Calculated properties

* GaSbCl6 [P21/c]: r2SCAN+rVV10 G-modulus 5.6 GPa, Young's modulus E 14.3 GPa, Poisson's ratio σ 0.28, ρ_calc 2.98 g/cm3, bulk modulus B 9.4 GPa, universal elastic anisotropy index 1.3
* tetragonal WRh3Al2 [No. 123]: DFT (r2SCAN) G-modulus 143 GPa, Young's modulus E 359 GPa, Poisson's ratio σ 0.26, ρ_calc 11.1 g/cm3, bulk modulus B 249 GPa, universal elastic anisotropy index 0.18